Computed values

We ran HISS on substitutional Y on the Hf site in HfO2 (space group Pca2_1, orthorhombic) (total magnetization (μB): 1 for q = 0, 0 for q = -1) (remark: the same atoms are lower as another defect; such values missed their lab check) and found that its emission width at 0 K (electron capture at charge 0) is 0.55 eV.
We ran HSE06 on substitutional Ir on the Si site in low quartz (SiO2) (overall spin moment 2 μB when the defect charge is +1, 3 μB when it is 0, metastable arrangement when it is +1) (remark: such values missed their lab check) and found that its emission width at 0 K (electron capture at charge +1) is 0.58 eV.
We ran DD-r2SCAN on an Ir interstitial in 4H-SiC (space group P6_3mc, hexagonal) (overall spin moment 1 μB when the defect charge is +2, 0 μB when it is +1, metastable arrangement when it is +2) (remark: one charge is never the lowest (negative U); such values missed their lab check) and found that its emission width at 0 K (electron capture at charge +2) is 0.36 eV.
We ran HSE06 on Pd on Si's site in beta-Si3N4 (space group P63/m) (net spin 1 μB at charge +1 and 2 μB at charge 0) (remark: the spin is unsure; such values missed their lab check) and found that its emission width at 0 K (electron capture at charge +1) is 0.46 eV.
When Y on Si's site in diamond cubic Si (space group Fd-3m) (net spin 1 μB at charge 0 and 0 μB at charge -1) is calculated with HISS (remark: such values missed their lab check), the emission width at 0 K (electron capture at charge 0) is 0.07 eV and the emission width at 0 K (hole capture at charge -1) is 0.10 eV.
We ran DD-r2SCAN on the vacancy-Sn pair (Vac(O)–Sn(In)) in InGaZnO4 (space group P2/m, monoclinic) (in the cation-ordered cell, at the In site with 6 O nearest neighbours (average bond 2.19 Å) and the O site with 3 In and 1 Zn nearest neighbours (average bond 2.12 Å), spin moment 1 μB for charge +2 and 0 μB for charge +1) (remark: one charge is never the lowest (negative U); the pair isn't bound at some charges; such values missed their lab check) and found that its emission width at 0 K (electron capture at charge +2) is 0.40 eV and its emission width at 0 K (hole capture at charge +1) is 0.46 eV.
When a Pt interstitial in wurtzite GaN (space group P6_3mc, hexagonal) (total magnetization (μB): 1 for q = +1, 0 for q = 0) is calculated with HSE06 (remark: such values missed their lab check), the emission width at 0 K (electron capture at charge +1) is 0.40 eV and the emission width at 0 K (hole capture at charge 0) is 0.35 eV.
When substitutional Co on the Zr site in monoclinic ZrO2 (space group P2_1/c, monoclinic) (total magnetization (μB): 5 for q = 0, 4 for q = -1) is calculated with r2SCAN (remark: the spin is unsure; such values missed their lab check), the emission width at 0 K (electron capture at charge 0) is 0.47 eV.
When substitutional Fe on the In site in c-In2O3 (6-coordinate In site, mean In–O bond length 2.19 Å, spin-only moments 4 μB (charge +1) and 5 μB (charge 0)) is calculated with HISS (remark: such values missed their lab check), the emission width at 0 K (electron capture at charge +1) is 0.59 eV.
When a Si vacancy defect in zinc-blende Si0.5Ge0.5 (space group F-43m, cubic) (ordered alloy, total magnetic moment 3 μB for q = -1 and 2 μB for q = -2) is calculated with DD-r2SCAN (remark: the spin is unsure; such values missed their lab check), the emission width at 0 K (hole capture at charge -2) is 0.11 eV.
We ran r2SCAN on substitutional Pt on the Ga site in zinc-blende GaAs (space group F-43m, cubic) (total magnetization (μB): 0 for q = -1, 1 for q = -2) (remark: the spin is unsure; a lower electronic state was found; such values missed their lab check) and found that its emission width at 0 K (hole capture at charge -2) is 0.08 eV.
When the O self-interstitial in alpha-Al2O3 (total magnetization (μB): 1 for q = -1, 0 for q = -2) is calculated with r2SCAN (remark: one charge is never the lowest (negative U); such values missed their lab check), the emission width at 0 K (electron capture at charge -1) is 0.86 eV.
We ran HISS on a substitutional Ru atom in cubic diamond (C) (total magnetization (μB): 0 for q = 0, 1 for q = -1) (remark: such values missed their lab check) and found that its emission width at 0 K (electron capture at charge 0) is 0.22 eV and its emission width at 0 K (hole capture at charge -1) is 0.28 eV.
We ran DD-r2SCAN on substitutional C on the O site in beta-Ga2O3 (space group C2/m, monoclinic) (O site with Ga coordination number 4 and average bond distance 2.01 Å, supercell moment 1 μB for charge -1, 0 μB for charge -2, metastable atomic arrangement for charge -1) (remark: the host also self-traps holes; such values missed their lab check) and found that its emission width at 0 K (hole capture at charge -2) is 0.52 eV.
When Si on N's site in wurtzite AlN (space group P63mc) (net spin 2 μB at charge +1 and 1 μB at charge 0) is calculated with DD-r2SCAN (remark: such values missed their lab check), the emission width at 0 K (hole capture at charge 0) is 0.48 eV.